At the HSE06 on r²SCAN geometries level, an O vacancy holding one H (charge 0; as H on metal; the missing O was bonded to 2 In and 1 Ga; nearest metals Ga at 1.7 Å, In at 2.6 Å, Ga at 2.9 Å, Zn at 3.2 Å and Ga at 3.5 Å) in a-InGaZnO4 (low density, 5.53 g/cc) (remark: not checked against measurements; a learned potential made the glass; it may ionize in a larger cell; this form is never the stable one in HSE06) shows a second-moment width √M_2 of the full In, Ga and H ESR hyperfine envelope of 549.7 mT, an rms width of the whole ESR spectrum from In, Ga and H hyperfine coupling with the dominant nucleus omitted of 38.9 mT and a normalized participation ratio of the spin density (~170-atom cell) of 0.040.